{"formula": "tetragonal Au4PbBi intermetallic", "sg": "#119", "case": "Sb-for-Bi substitution (Sb_Bi), under -0.8% of biaxial strain in the (001) plane, 1 in 4", "xc": "PET-OMat-S (machine-learned potential)", "substitution energy [eV]": 0.26}
{"formula": "PtSn2S4Se2", "case": "sheet", "xc": "PBE", "a-axis lattice constant [Å]": 3.728, "b [Å]": 19.23, "vertical distance between the top and bottom atoms [Å]": 3.014}
{"formula": "monoclinic GaAl2N3 (gallium aluminum nitride)", "sg": "#8", "case": "Hg-for-Ga substitution (Hg_Ga) (site 2 of 2), 1 in 6", "xc": "RPBE", "total magnetic moment per cell [μ_B]": 1, "largest atomic spin magnetic moment [μ_B]": 0.146}
{"formula": "orthorhombic Pd3PtSi2Ge2", "sg": "#36", "xc": "PET-OMat-S (machine-learned potential)", "formation energy [eV/atom]": -0.50}
{"formula": "orthorhombic ordered Sn0.75Si0.25O2", "sg": "#65", "case": "neutral Sn vacancy (V_Sn) (site 2 of 2), 24-atom cell, from the pure elements", "xc": "revPBE+D3(BJ)", "remark": "doubtful: it includes the strain energy of another functional's geometry", "formation enthalpy [eV]": 10.93}
{"formula": "orthorhombic Sn3GeSi2(010) surface", "sg": "#44", "case": "8.6 Å film, hydrogen-capped", "xc": "PBE", "slab thickness between the outermost non-H nuclei [Å]": 6.439, "shortest distance between non-H atoms [Å]": 2.497}
{"formula": "monoclinic ordered Zr0.5Ti0.5WC2", "sg": "#12", "xc": "PET-OMAD-S (machine-learned potential)", "lowest zone-centre optic mode frequency (negative when imaginary) [cm-1]": 121.5}
{"formula": "monoclinic Rb4PdPtC4 (rubidium palladium platinum carbide)", "sg": "#12", "case": "(010) surface plane, 5.3 Å film", "xc": "PBEsol", "electron affinity (EA) [eV]": 0.59}
{"formula": "rhombohedral MnCrIr6Si8 (manganese chromium iridium silicide)", "sg": "#146", "xc": "PET-OMat-S (machine-learned potential)", "mean atomic volume [Å^3/atom]": 13.6}
{"formula": "tetragonal TiAgAl2 intermetallic", "sg": "#123", "xc": "PBEsol", "calculated energy gap [eV]": 0.00}
{"formula": "H2Al2SO3", "case": "neutral O vacancy (V_O) (site 3 of 3) in a sheet, 32-atom cell", "xc": "HSE06@PBE", "remark": "doubtful", "ionization potential (IP) [eV]": 3.69}
{"formula": "monoclinic BaCa5 intermetallic", "sg": "#12", "case": "(010) surface plane, 12.0 Å film", "xc": "r2SCAN", "specific surface energy [J m-2]": 0.56}
{"formula": "rhombohedral Ca2N (calcium subnitride)", "sg": "#166", "case": "(11-20) surface plane, 10.7 Å film", "xc": "WC", "remark": "doubtful: it includes the strain energy of another functional's geometry", "specific surface energy [J m-2]": 0.88}
{"formula": "cubic AlN (aluminium nitride)", "sg": "#216", "case": "(110) surface plane, 13.8 Å film", "xc": "PBE+D3(BJ)", "remark": "doubtful: it includes the strain energy of another functional's geometry", "specific surface energy [J m-2]": 2.79}
{"formula": "rhombohedral HfBaCCl", "sg": "#160", "xc": "rSCAN", "density of electronic states g(E) within roughly 0.4 eV on either side of the Fermi level [states/eV per atom]": 0.327}
{"formula": "hexagonal Mg7Li intermetallic", "sg": "#187", "case": "Pb-for-Mg substitution (Pb_Mg) (site 2 of 3), 1 in 21", "xc": "SevenNet-0 (machine-learned potential)", "substitution energy [eV]": -0.25}